Simulation summary

With r2SCAN+rVV10, we obtain for an inhibitor layer of (dimethylamino)dimethyl(octyl)silane (bound by SiMe2(nOct)(NMe2) + H* → SiC10H23* + C2H7N) on amorphous HfO2 surface with an OH density of 6.7 nm⁻² (1.19 nm² cell, 0.8 molecules per nm²) (remark: one patch of a glass that a learned potential made; sensitive to the site; this layer may not form) a mean length of the Si-O bonds to the surface of 1.63 Å, a mean Bader charge of a molecule's largest adsorbed fragment of 0.81 e and a change in the cell's dipole moment from the uninhibited surface (positive if its positive end points outward) of -0.05 e Å.